Calculated properties

DFT (PBEsol) run on orthorhombic As1 Cs2 P1 Si1 in Ima2 finished: mean As–neighbor distance (2 nearest neighbors) = 2.392 Å